Q: What does r2SCAN+rVV10 give for InOCl in Pmmn?
A: The hole effective mass in the heaviest direction is 15.4 m_e, the energy separation between the highest and second-highest valence bands at the VBM k-point is 0.00 eV, the minimum interband spacing to the next-higher band over near-edge electron states is 2.57 eV and the minimum splitting between the top two valence bands near the VBM is 0.00 eV.

Task: estimate the r2SCAN+rVV10 result for Li₂PbF₆ (lithium hexafluoroplumbate) in P3̄1m, trigonal.
Answer: hole effective mass in the heaviest direction 15.81 m_e, energy separation between the highest and second-highest valence bands at the VBM k-point 0.44 eV, minimum interband spacing to the next-higher band over near-edge electron states 5.00 eV and minimum splitting between the top two valence bands near the VBM 0.00 eV

Q: What does r²SCAN give for BiICl₂ in P2₁/m, monoclinic?
A: The hole effective mass in the heaviest direction is 21.92 m_e, the energy separation between the highest and second-highest valence bands at the VBM k-point is 0.04 eV, the minimum interband spacing to the next-higher band over near-edge electron states is 1.17 eV and the minimum splitting between the top two valence bands near the VBM is 0.01 eV.

Task: estimate the r²SCAN result for CsLiWO₄ (cesium lithium tungstate) in F4̄3m, cubic.
Answer: hole effective mass in the heaviest direction 3.85 m_e, energy separation between the highest and second-highest valence bands at the VBM k-point 0.46 eV, minimum interband spacing to the next-higher band over near-edge electron states 0.61 eV and minimum splitting between the top two valence bands near the VBM 0.00 eV

Task: estimate the r²SCAN result for CaIn₂O₂Cl₄ in C2/m, monoclinic.
Answer: hole effective mass in the heaviest direction 12.79 m_e, energy separation between the highest and second-highest valence bands at the VBM k-point 0.11 eV, minimum interband spacing to the next-higher band over near-edge electron states 1.68 eV and minimum splitting between the top two valence bands near the VBM 0.00 eV

Q: What does r2SCAN+rVV10 give for ilmenite-type calcium stannate?
A: The hole effective mass in the heaviest direction is 3.88 m_e, the energy separation between the highest and second-highest valence bands at the VBM k-point is 0.24 eV, the minimum interband spacing to the next-higher band over near-edge electron states is 3.26 eV and the minimum splitting between the top two valence bands near the VBM is 0.00 eV.

Task: estimate the r2SCAN+rVV10 result for Pb3Cu2Si2S8 in C2.
Answer: hole effective mass in the heaviest direction 10.44 m_e, energy separation between the highest and second-highest valence bands at the VBM k-point 0.12 eV, minimum interband spacing to the next-higher band over near-edge electron states 0.41 eV, minimum splitting between the top two valence bands near the VBM 0.02 eV, energy separation between the CBM and the opposite-spin conduction band edge 0.00 eV and depth of the highest opposite-spin valence state below the valence band maximum 0.00 eV

Task: estimate the r2SCAN+rVV10 result for YBiCl₆ in R3, rhombohedral.
Answer: hole effective mass in the heaviest direction 16.96 m_e, energy separation between the highest and second-highest valence bands at the VBM k-point 0.54 eV, minimum interband spacing to the next-higher band over near-edge electron states 0.23 eV and minimum splitting between the top two valence bands near the VBM 0.37 eV